Computed values

1. intermetallic Sr2Ir [C2/m, no. 12]: PET-OMAD-S (machine-learned potential) formation enthalpy -0.08 eV atom⁻¹
2. intermetallic ZrFe2Pd9 [P4/mmm, no. 123]: PET-OMat-S (machine-learned potential) formation enthalpy -0.35 eV atom⁻¹
3. intermetallic Ta2NbW5 [Cmmm, no. 65]: PET-MAD-S 1.6 (machine-learned potential) formation enthalpy -0.06 eV atom⁻¹
4. Sc2Se3Sn3Te3 [C2/m, no. 12]: r2SCAN formation enthalpy -0.81 eV atom⁻¹
5. intermetallic FeMo4CoAl6 [Amm2, no. 38]: PET-OMat-S (machine-learned potential) formation enthalpy -0.08 eV atom⁻¹
6. calcium ruthenium niobium oxide Ca2RuNbO6 [C2/m, no. 12]: PBEsol formation enthalpy -2.53 eV atom⁻¹
7. intermetallic Fe8Co [I4/mmm, no. 139]: GAM formation enthalpy -0.04 eV atom⁻¹
8. Lu2Fe17 [R-3m]: BEEF-vdW (remark: doubtful: it includes the strain energy of another functional's geometry) formation enthalpy 0.04 eV atom⁻¹
9. lead chromium rhenium oxide Pb2CrReO6 [Fm-3m, no. 225]: PBEsol (remark: doubtful) formation enthalpy -1.50 eV atom⁻¹
10. zinc iron sulfide Zn3FeS4 [I-42m, no. 121]: BLYP (remark: doubtful: it includes the strain energy of another functional's geometry) formation enthalpy -0.67 eV atom⁻¹
11. dysprosium rubidium selenide DyRbSe2 [R-3m, no. 166]: MACE-MPA-0 (machine-learned potential) formation enthalpy -1.75 eV atom⁻¹
12. zirconium cobalt germanide Zr2CoGe [P21/m, no. 11]: PBEsol formation enthalpy -0.66 eV atom⁻¹
13. ZrTaSn2S8 [P2/m]: MS-B86bl (remark: doubtful: it includes the strain energy of another functional's geometry) formation enthalpy -0.71 eV atom⁻¹
14. S5SeTi3 [P3m1, no. 156]: rev-vdW-DF2 formation enthalpy -1.27 eV atom⁻¹
15. intermetallic La2Cu2PbSn [P-6m2, no. 187]: PBEsol formation enthalpy -0.53 eV atom⁻¹
16. C8NbSi2Ti4V [Pm, no. 6]: PET-OMat-S (machine-learned potential) formation enthalpy -0.06 eV atom⁻¹
17. intermetallic Pt7Ni [Fm-3m, no. 225]: mBEEF (remark: doubtful: it includes the strain energy of another functional's geometry) formation enthalpy -0.06 eV atom⁻¹
18. intermetallic RhNiPt2Al4 [Imm2, no. 44]: HSE06 (remark: doubtful: it includes the strain energy of another functional's geometry) formation enthalpy -1.05 eV atom⁻¹
19. intermetallic BaLi4Y4 [I4/mmm, no. 139]: SevenNet-0 (machine-learned potential) formation enthalpy 0.24 eV atom⁻¹
20. Ge4Se3Te [R3m]: PBEsol formation enthalpy -0.04 eV atom⁻¹
21. zirconium manganese germanide ZrMnGe [P-62m, no. 189]: PET-OMat-S (machine-learned potential) formation enthalpy -0.59 eV atom⁻¹
22. PbSn2HgTe4 [Cmmm]: PET-MAD-S 1.6 (machine-learned potential) formation enthalpy -0.29 eV atom⁻¹
23. intermetallic NbMoAgAl5 [Pmm2, no. 25]: PBEsol formation enthalpy -0.27 eV atom⁻¹
24. beryllium mercury zinc sulfide BeHgZnS3 [Imm2, no. 44]: r2SCAN formation enthalpy -0.74 eV atom⁻¹